DFT results

## free-standing HfO2 slab (parent phase: polar orthorhombic Pca21, orientation: (010), cation layers: 4), bulk P ∥ c, clean slab
r2SCAN+rVV10 results
remark: not checked against measurements; it may have no barrier to the lower form; only metastable
interlayer spacing between cation layers 1 and 2 (numbered from the surface, averaged over both faces): 2.243 angstrom
interlayer spacing between cation layers 2 and 3 (numbered from the surface, averaged over both faces): 2.697 angstrom